1. breaking of the Si-N bond by F⁻(aq) in silicon nitride modeled as the cluster Si(OH)3-NHSiH3, 3 further explicit waters, etchant at 1 mol/L, associative path: PBE0-D3(BJ)/SMD//B3LYP-D4 (remark: this method missed its lab check; ωB97M-V's Si-N barriers are far below those from measured etch rates) Δ‡G at 25 °C (greatest increase from the reactants or any preceding local minimum) 60.4 kJ/mol, log10 of the pseudo-first-order Eyring rate constant per bond in s⁻¹ at 25 °C and 1 mol/L etchant 2.2
2. the aqueous cleavage of the Si-Ge bond of SiH2(GeH3)-GeH3 (a cluster model of SiGe) by water (helped by F⁻), 3 further explicit waters, etchant at 1 mol/L, an alternative to the lowest path found, associative path: r2SCAN-D4/SMD//B3LYP-D4 (remark: this method missed its lab check; rough, as a constrained structure stands in for a saddle; ωB97M-V's barriers for Ge and SiGe are far above those from measured etch rates) Δ‡G at 25 °C (greatest increase from the reactants or any preceding local minimum) 94.2 kJ/mol
3. aqueous-phase Si–N bond rupture by H3PO4 at a corner SiF-NH linkage (silicon nitride modelled as a Si4(NH)6 cage with H on its other corners), 3 further explicit waters, etchant at 1 mol/L, associative path: ωB97M-V/SMD//B3LYP-D4 (remark: this method missed its lab check; ωB97M-V's Si-N barriers are far below those from measured etch rates) Δ‡G at 25 °C (greatest increase from the reactants or any preceding local minimum) 24.9 kJ/mol, log10 of the pseudo-first-order Eyring rate constant per bond in s⁻¹ at 25 °C and 1 mol/L etchant 8.4, log_10 of the per-bond second-order Eyring rate constant (M⁻¹ s⁻¹) at 25 °C in the dilute limit 8.4
4. the aqueous cleavage of the Si-N bond of Si(OH)3-NH2 (a cluster model of silicon nitride) by water, 4 further explicit waters, in pure water, associative path: DLPNO-CCSD(T)/CBS//B3LYP-D4 plus ωB97M-V/SMD solvation (remark: this method missed its lab check; ωB97M-V's Si-N barriers are far below those from measured etch rates) Δ‡G at 25 °C (greatest increase from the reactants or any preceding local minimum) 64.7 kJ/mol, log₁₀(k_TST/s⁻¹) per bond (pure H₂O, 25 °C) 1.5
5. Si–Ge bond oxidation reaction between Si(GeH3)(OH)2-GeH3 (cluster representation of SiGe) and the aqueous H2O2/NH3 system, 3 further explicit waters, etchant at 1 mol/L, its parts already together, multistep oxidation: LC-ωPBE-D3(BJ)/SMD//B3LYP-D4 (remark: this method missed its lab check; ωB97M-V's barriers for Ge and SiGe are far above those from measured etch rates) Δ‡G at 25 °C (greatest increase from the reactants or any preceding local minimum) 62.5 kJ/mol, base-10 logarithm of the per-bond Eyring rate in s⁻¹ at 25 °C and a pre-associated etchant concentration of 1 mol L⁻¹ 1.9
6. HF2⁻ attack on a Si(CH3)3-NHSiH3 cluster representing SiCN with Si–N bond rupture in aqueous medium, 3 further explicit waters, etchant at 1 mol/L, associative path: ωB97M-V/SMD//B3LYP-D4 (remark: this method missed its lab check; ωB97M-V's Si-N barriers are far below those from measured etch rates) Δ‡G at 25 °C (greatest increase from the reactants or any preceding local minimum) 76.6 kJ/mol, log10 of the pseudo-first-order Eyring rate constant per bond in s⁻¹ at 25 °C and 1 mol/L etchant -0.6, log_10 of the per-bond second-order Eyring rate constant (M⁻¹ s⁻¹) at 25 °C in the dilute limit -0.6
7. the aqueous cleavage of the Si-Si bond of Si(SiH3)3-SiH3 (a cluster model of silicon) by OH⁻, 3 further explicit waters, etchant at 1 mol/L, an alternative to the lowest path found, associative path: PBE0-D3(BJ)/SMD//B3LYP-D4 (remark: this method missed its lab check) Δ‡G at 25 °C (greatest increase from the reactants or any preceding local minimum) 80.6 kJ/mol
8. the aqueous oxidation of the Si-Si bond of Si(SiH3)3-SiH3 (a cluster model of silicon) by H2O2, 3 further explicit waters, etchant at 1 mol/L, multistep oxidation: LC-ωPBE-D3(BJ)/SMD//B3LYP-D4 (remark: this method missed its lab check) Δ‡G at 25 °C (greatest increase from the reactants or any preceding local minimum) 148.1 kJ/mol, log10 of the pseudo-first-order Eyring rate constant per bond in s⁻¹ at 25 °C and 1 mol/L etchant -13.2
9. aqueous cleavage of the Si-O bond of Si(OSiH3)3-OH (a cluster model of SiO2) by OH⁻, 3 further explicit waters, etchant at 1 mol/L, associative path: ωB97M-V/SMD//B3LYP-D4 (remark: this method missed its lab check) Δ‡G at 25 °C (greatest increase from the reactants or any preceding local minimum) 71.4 kJ/mol, log10 of the pseudo-first-order Eyring rate constant per bond in s⁻¹ at 25 °C and 1 mol/L etchant 0.3, log_10 of the per-bond second-order Eyring rate constant (M⁻¹ s⁻¹) at 25 °C in the dilute limit 4.3
10. Ge-O cleavage by aqueous HO2⁻ (O-O bond preserved) in a Ge(OH)3-OGe(OH)3 cluster representing GeO2, 3 further explicit waters, etchant at 1 mol/L, associative path: PBE0-D3(BJ)/SMD//B3LYP-D4 (remark: this method missed its lab check) Δ‡G at 25 °C (greatest increase from the reactants or any preceding local minimum) 37.0 kJ/mol, log10 of the pseudo-first-order Eyring rate constant per bond in s⁻¹ at 25 °C and 1 mol/L etchant 6.3
11. aqueous cleavage of the B-O bond of B(OH)2-OPO(OH)2 (a cluster model of borophosphosilicate glass) by OH⁻, 3 further explicit waters, etchant at 1 mol/L, associative path: DLPNO-CCSD(T)/CBS//B3LYP-D4 plus ωB97M-V/SMD solvation (remark: this method missed its lab check) Δ‡G at 25 °C (greatest increase from the reactants or any preceding local minimum) 26.6 kJ/mol, log10 of the pseudo-first-order Eyring rate constant per bond in s⁻¹ at 25 °C and 1 mol/L etchant 8.1
12. breaking of the In-P bond in a cluster model of InP, In(OH)2(H2O)-PH2, on reaction with HF in the aqueous phase, 3 further explicit waters, etchant at 1 mol/L, an alternative to the lowest path found, a path on which the metal first binds the new group: r2SCAN-D4/SMD//B3LYP-D4 (remark: this method missed its lab check; the metal has fewer neighbors than in many solids, so may react far more easily than its film; the metal may hold too few waters; ωB97M-V's barriers on metals are below measured ones) Δ‡G at 25 °C (greatest increase from the reactants or any preceding local minimum) 79.6 kJ/mol
13. the aqueous cleavage of the Si-N bond of Si(OH)2F-NHSiH3 (a cluster model of silicon nitride) by OH⁻, 3 further explicit waters, etchant at 1 mol/L, associative path: ωB97M-V/SMD//B3LYP-D4 (remark: this method missed its lab check; ωB97M-V's Si-N barriers are far below those from measured etch rates) Δ‡G at 25 °C (greatest increase from the reactants or any preceding local minimum) 49.7 kJ/mol, log10 of the pseudo-first-order Eyring rate constant per bond in s⁻¹ at 25 °C and 1 mol/L etchant 4.1, log_10 of the per-bond second-order Eyring rate constant (M⁻¹ s⁻¹) at 25 °C in the dilute limit 7.5
14. the aqueous cleavage of the Si-N bond of Si(OH)3-N(SiH3)2 (a cluster model of silicon nitride) by H2PO4⁻, 3 further explicit waters, etchant at 1 mol/L, an alternative to the lowest path found, associative path: LC-ωPBE-D3(BJ)/SMD//B3LYP-D4 (remark: this method missed its lab check; ωB97M-V's Si-N barriers are far below those from measured etch rates) Δ‡G at 25 °C (greatest increase from the reactants or any preceding local minimum) 63.1 kJ/mol
15. Si–Si bond-breaking reaction in H2O solution between the OH⁻ anion and an edge SiF2-Si unit of the H-saturated Si10 cage representing a silicon (100) facet, 3 further explicit waters, etchant at 1 mol/L, associative path: r2SCAN-D4/SMD//B3LYP-D4 (remark: this method missed its lab check; rough, as its top isn't a saddle) Δ‡G at 25 °C (greatest increase from the reactants or any preceding local minimum) 39.0 kJ/mol, log10 of the pseudo-first-order Eyring rate constant per bond in s⁻¹ at 25 °C and 1 mol/L etchant 6.0
16. aqueous H2O2/H3O⁺ oxidation of the Ga-P bond in the GaP model cluster Ga(OH)2(H2O)-PH2, 3 further explicit waters, etchant at 1 mol/L, its parts already together, multistep oxidation: r2SCAN-D4/SMD//B3LYP-D4 (remark: this method missed its lab check; the metal has fewer neighbors than in many solids, so may react far more easily than its film; the metal may hold too few waters; ωB97M-V's barriers on metals are below measured ones) Δ‡G at 25 °C (greatest increase from the reactants or any preceding local minimum) 54.1 kJ/mol, base-10 logarithm of the per-bond Eyring rate in s⁻¹ at 25 °C and a pre-associated etchant concentration of 1 mol L⁻¹ 3.3
17. Si-Si bond cleavage in SiH(OSiH3)(SiH3)-SiH3 (a cluster model of the native oxide on silicon) by HF2⁻ in aqueous solution, 3 further explicit waters, etchant at 1 mol/L, associative path: r2SCAN-D4/SMD//B3LYP-D4 (remark: this method missed its lab check; rough, as its top isn't a saddle) Δ‡G at 25 °C (greatest increase from the reactants or any preceding local minimum) 80.8 kJ/mol, log10 of the pseudo-first-order Eyring rate constant per bond in s⁻¹ at 25 °C and 1 mol/L etchant -1.4
18. aqueous-phase Si–O bond scission in the SiO2 cluster model Si(OSiH3)(OH)2-OSiH3 by HF in the presence of HCl, 3 further explicit waters, etchant at 1 mol/L, its parts already together, associative path: ωB97M-V/SMD//B3LYP-D4 (remark: this method missed its lab check) Δ‡G at 25 °C (greatest increase from the reactants or any preceding local minimum) 58.9 kJ/mol, base-10 logarithm of the per-bond Eyring rate in s⁻¹ at 25 °C and a pre-associated etchant concentration of 1 mol L⁻¹ 2.5
19. the aqueous cleavage of the Ga-P bond of Ga(OH)2(H2O)-PH2 (a cluster model of GaP) by HBr, 3 further explicit waters, etchant at 1 mol/L, its parts already together, a path on which the metal first binds the new group: ωB97M-V/SMD//B3LYP-D4 (remark: this method missed its lab check; the metal has fewer neighbors than in many solids, so may react far more easily than its film; the metal may hold too few waters; ωB97M-V's barriers on metals are below measured ones) Δ‡G at 25 °C (greatest increase from the reactants or any preceding local minimum) 73.4 kJ/mol, base-10 logarithm of the per-bond Eyring rate in s⁻¹ at 25 °C and a pre-associated etchant concentration of 1 mol L⁻¹ -0.1
20. the aqueous cleavage of the Si-O bond of SiF3-OSi(OH)3 (a cluster model of SiO2) by HF2⁻, 3 further explicit waters, etchant at 1 mol/L, associative path: DLPNO-CCSD(T)/CBS//B3LYP-D4 plus ωB97M-V/SMD solvation (remark: this method missed its lab check) Δ‡G at 25 °C (greatest increase from the reactants or any preceding local minimum) 27.4 kJ/mol, log10 of the pseudo-first-order Eyring rate constant per bond in s⁻¹ at 25 °C and 1 mol/L etchant 8.0
21. the aqueous cleavage of the Si-O bond of Si(CH3)(OH)2-OSi(OH)3 (a cluster model of a low-k organosilicate) by water, 3 further explicit waters, in pure water, associative path: ωB97M-V/SMD//B3LYP-D4 (remark: this method missed its lab check) Δ‡G at 25 °C (greatest increase from the reactants or any preceding local minimum) 101.6 kJ/mol, log₁₀(k_TST/s⁻¹) per bond (pure H₂O, 25 °C) -5.0
22. reaction of the F⁻ anion with GeCl3–OGeH3 (model compound for GeO2) that cleaves the Ge–O linkage in water, 3 further explicit waters, etchant at 1 mol/L, an alternative to the lowest path found, associative path: PBE0-D3(BJ)/SMD//B3LYP-D4 (remark: this method missed its lab check) Δ‡G at 25 °C (greatest increase from the reactants or any preceding local minimum) 54.4 kJ/mol
23. scission of the Si-N bond of Si(NH2)2F-NHSiH3 (a Si3N4 model cluster) by HF2⁻ in aqueous solution, 4 further explicit waters, etchant at 1 mol/L, associative path: r2SCAN-D4/SMD//B3LYP-D4 (remark: this method missed its lab check; probably overstates the barrier, as another protonated group would leave first; another path, with a much lower barrier, may be taken instead; ωB97M-V's Si-N barriers are far below those from measured etch rates) Δ‡G at 25 °C (greatest increase from the reactants or any preceding local minimum) 49.4 kJ/mol, log10 of the pseudo-first-order Eyring rate constant per bond in s⁻¹ at 25 °C and 1 mol/L etchant 4.1
24. oxidation of the SiGe model compound Si(GeH3)3–H at the Si–H bond with HO2⁻ in aqueous solution, 3 further explicit waters, etchant at 1 mol/L, multistep oxidation: r2SCAN-D4/SMD//B3LYP-D4 (remark: this method missed its lab check) Δ‡G at 25 °C (greatest increase from the reactants or any preceding local minimum) 46.2 kJ/mol, log10 of the pseudo-first-order Eyring rate constant per bond in s⁻¹ at 25 °C and 1 mol/L etchant 4.7
25. aqueous acid attack by H3O⁺ on cluster-modeled low-k organosilicate (Si(OSiH3)2(OH)-CH3) with hydrolytic Si-C bond rupture, 3 further explicit waters, etchant at 1 mol/L, an alternative to the lowest path found, direct path with no adduct: r2SCAN-D4/SMD//B3LYP-D4 (remark: this method missed its lab check; rough, as a constrained structure stands in for a saddle; probably too high, as the hydronium must stay beside the bond) Δ‡G at 25 °C (greatest increase from the reactants or any preceding local minimum) 178.6 kJ/mol
26. Si–O bond cleavage in Si(OH)2F-OSiH3 (a cluster model of SiO2) by HF together with H3O⁺ in aqueous solution, 3 further explicit waters, etchant at 1 mol/L, its parts already together, associative path: ωB97M-V/SMD//B3LYP-D4 (remark: this method missed its lab check) Δ‡G at 25 °C (greatest increase from the reactants or any preceding local minimum) 53.1 kJ/mol, base-10 logarithm of the per-bond Eyring rate in s⁻¹ at 25 °C and a pre-associated etchant concentration of 1 mol L⁻¹ 3.5
27. the aqueous cleavage of the In-Sb bond of InCl2(H2O)-SbH2 (a cluster model of InSb) by HCl, 3 further explicit waters, etchant at 1 mol/L, its parts already together, a path on which the metal first binds the new group: ωB97M-V/C-PCM//B3LYP-D4 (remark: this method missed its lab check; the metal has fewer neighbors than in many solids, so may react far more easily than its film; the metal may hold too few waters; ωB97M-V's barriers on metals are below measured ones) Δ‡G at 25 °C (greatest increase from the reactants or any preceding local minimum) 94.5 kJ/mol, base-10 logarithm of the per-bond Eyring rate in s⁻¹ at 25 °C and a pre-associated etchant concentration of 1 mol L⁻¹ -3.8
28. the aqueous cleavage of the Si-O bond of Si(CH3)2(CH2OC(O)(C(CH3)(=CH2)))-OCH2CH3 by acid hydrolysis with H3O⁺, 3 further explicit waters, etchant at 1 mol/L, associative path: PBE0-D3(BJ)/SMD//B3LYP-D4 (remark: this method missed its lab check) Δ‡G at 25 °C (greatest increase from the reactants or any preceding local minimum) 69.3 kJ/mol, log10 of the pseudo-first-order Eyring rate constant per bond in s⁻¹ at 25 °C and 1 mol/L etchant 0.6
29. reaction of the SiO2 model cluster Si(OH)F2-OSiH3 with HF2⁻ and NH4⁺ in water that breaks the Si–O bond, 3 further explicit waters, etchant at 1 mol/L, its parts already together, associative path: ωB97M-V/C-PCM//B3LYP-D4 (remark: this method missed its lab check) Δ‡G at 25 °C (greatest increase from the reactants or any preceding local minimum) 42.0 kJ/mol, base-10 logarithm of the per-bond Eyring rate in s⁻¹ at 25 °C and a pre-associated etchant concentration of 1 mol L⁻¹ 5.4
30. aqueous-phase H3O⁺-promoted hydrolysis of the Si–N linkage in a Si(NHSiH3)(OSiH3)(OH)-NHSiH3 cluster representing silicon oxynitride, 3 further explicit waters, etchant at 1 mol/L, an alternative to the lowest path found, associative path: ωB97M-V/C-PCM//B3LYP-D4 (remark: this method missed its lab check; ωB97M-V's Si-N barriers are far below those from measured etch rates) Δ‡G at 25 °C (greatest increase from the reactants or any preceding local minimum) 52.3 kJ/mol
31. the aqueous cleavage of the Si-O bond of Si(CH(CH3)2)(OH)2-OSiH3 (a cluster model of a low-k film or a silane's monolayer) by acid hydrolysis with H3O⁺, 3 further explicit waters, etchant at 1 mol/L, associative path: LC-ωPBE-D3(BJ)/SMD//B3LYP-D4 (remark: this method missed its lab check; probably too high, as the hydronium must stay beside the bond) Δ‡G at 25 °C (greatest increase from the reactants or any preceding local minimum) 97.0 kJ/mol, log10 of the pseudo-first-order Eyring rate constant per bond in s⁻¹ at 25 °C and 1 mol/L etchant -4.2
32. aqueous Si–Si bond cleavage in Si(SiH3)F2-SiH3 (a cluster model of silicon) by H2O with the assistance of NH3, 3 further explicit waters, etchant at 1 mol/L, an alternative to the lowest path found, associative path: DLPNO-CCSD(T)/CBS//B3LYP-D4 plus ωB97M-V/SMD solvation (remark: this method missed its lab check) Δ‡G at 25 °C (greatest increase from the reactants or any preceding local minimum) 51.1 kJ/mol